{"compound": "cubic SrTiO3", "space_group": "Pm-3m, no. 221", "method": "vdW-DF-cx", "calculated VBM–CBM gap [eV]": 1.83, "expt.": "band gap = 3.2 eV (cubic perovskite)"}